First-principles data

La₈Sb₃As₂S₃ (C2/m, No. 12), +1% [001] uniaxial strain / r2SCAN+rVV10+SOC / mean density of states in a window of roughly ±0.4 eV centred on E_F 0.373 states/eV per atom
HfZrVS₆ (Cm, No. 8), ferromagnetic order / r2SCAN+D3(BJ) / mean density of states in a window of roughly ±0.4 eV centred on E_F 0.229 states/eV per atom / spin polarization near E_F 78.83 % / largest local spin magnetic moment μ_spin 1.089 μB
Hf₃VS₈ (R3̄m, No. 166) / DFT (LDA) / mean density of states in a window of roughly ±0.4 eV centred on E_F 0.356 states/eV per atom / spin polarization near E_F 62.20 % / largest local spin magnetic moment μ_spin 0.866 μB
CoAl₆ (R3̄m, No. 166), ferromagnetic order / DFT-PBEsol / mean density of states in a window of roughly ±0.4 eV centred on E_F 0.479 states/eV per atom / spin polarization near E_F -10.45 % / largest local spin magnetic moment μ_spin 0.538 μB
AgBiTe₂ (P4/mmm, No. 123) / WC / mean density of states in a window of roughly ±0.4 eV centred on E_F 0.491 states/eV per atom
V9Se8 (P1) / r2SCAN+SOC / mean density of states in a window of roughly ±0.4 eV centred on E_F 0.609 states/eV per atom
Pt₄CoCuAl₆ (I4/mmm, No. 139), (001) biaxial strain, ε = +0.5% / DFT-PBEsol / mean density of states in a window of roughly ±0.4 eV centred on E_F 0.359 states/eV per atom / total energy per atom referenced to zero strain 0.289 meV/atom / average in-plane stress (tensile positive) 0.641 GPa
TaNb₂MoS₈ (Pmm2, No. 25), 1.5 GPa / HSE06+D3(BJ) / mean density of states in a window of roughly ±0.4 eV centred on E_F 0.374 states/eV per atom
Ta2MoWS8 (Pmm2) / r2SCAN+D3(BJ) / mean density of states in a window of roughly ±0.4 eV centred on E_F 0.414 states/eV per atom
Ba₂MnNbO₆ (Fm3̄m, No. 225), ferromagnetic order / AM05+SOC / mean density of states in a window of roughly ±0.4 eV centred on E_F 0.193 states/eV per atom / largest local spin magnetic moment μ_spin 3.583 μB / magnitude of the largest atomic orbital magnetic moment 0.014 μB
FePt₆Pd (I4/mmm, No. 139) / DFT-PBEsol / mean density of states in a window of roughly ±0.4 eV centred on E_F 1.260 states/eV per atom / largest local spin magnetic moment μ_spin 3.190 μB
PtMn (P4/mmm, No. 123) / MS-PBEl (remark: doubtful: the run may have ended in a false, metastable or unconverged electronic or spin state) / mean density of states in a window of roughly ±0.4 eV centred on E_F 0.428 states/eV per atom
Fe₇Rh₃PdNi₃ (P4mm, No. 99), lattice parameters set to Fe₇Co₃PdNi₃ values / HISS / mean density of states in a window of roughly ±0.4 eV centred on E_F 0.357 states/eV per atom / spin polarization near E_F -41.11 %
InB₆N₄As₃ (Imm2, No. 44), (010) biaxial strain, ε = -2.4% / DFT-PBEsol / mean density of states in a window of roughly ±0.4 eV centred on E_F 0.079 states/eV per atom / total energy per atom referenced to zero strain 17.73 meV/atom / average in-plane stress (tensile positive) -11.83 GPa
Cu₂SnTe₃ (Cc, No. 9), uniaxial strain ∥ [001]: -3%, transverse dimensions constant / DFT-PBEsol / mean density of states in a window of roughly ±0.4 eV centred on E_F 0.243 states/eV per atom / total energy per atom referenced to zero strain 7.198 meV/atom / uniaxial stress σ (positive in tension) -2.704 GPa
FePd₄Zn (P4/mmm, No. 123) / DFT-r2SCAN (remark: not the ground state) / mean density of states in a window of roughly ±0.4 eV centred on E_F 0.522 states/eV per atom / largest local spin magnetic moment μ_spin 3.386 μB
VSi₂C₃ (Cmc2₁, No. 36), Cmc21 ordered phase, 56% dissimilar pairs / DFT-r2SCAN / mean density of states in a window of roughly ±0.4 eV centred on E_F 0.295 states/eV per atom / spin polarization near E_F 97.13 % / largest local spin magnetic moment μ_spin 1.035 μB / energy difference ΔE with respect to the Cmc21 arrangement having 44% dissimilar-atom pairs 43.52 meV/atom
Nb4WSe10 (R3m), -3% biaxial strain in the (0001) plane / GFN1-xTB (tight binding) / mean density of states in a window of roughly ±0.4 eV centred on E_F 0.942 states/eV per atom
Ca₃V₂O₇ (I4/mmm, No. 139), lattice parameters set to Sr₃V₂O₇ values / DFT-r2SCAN / mean density of states in a window of roughly ±0.4 eV centred on E_F 0.347 states/eV per atom / spin polarization near E_F 94.47 % / largest local spin magnetic moment μ_spin 1.015 μB
AuCdSb (P2₁3, No. 198) / DFT-HSE06 / mean density of states in a window of roughly ±0.4 eV centred on E_F 0.301 states/eV per atom
NbMoCo (Cm, No. 8), 5 GPa / DFT-PBEsol / mean density of states in a window of roughly ±0.4 eV centred on E_F 1.012 states/eV per atom
Co₃PtNi₂ (I4₁/amd, No. 141) / DFT-PBEsol / mean density of states in a window of roughly ±0.4 eV centred on E_F 1.185 states/eV per atom / spin polarization near E_F -61.05 % / largest local spin magnetic moment μ_spin 1.715 μB
ordered TiTaTe₀.₂₅Se₀.₇₅ (I4mm, No. 107) / r2SCAN+rVV10+SOC / mean density of states in a window of roughly ±0.4 eV centred on E_F 0.583 states/eV per atom
LaCu3O4 (Pm-3n), at 8 GPa / DFT-HSE06 / mean density of states in a window of roughly ±0.4 eV centred on E_F 0.297 states/eV per atom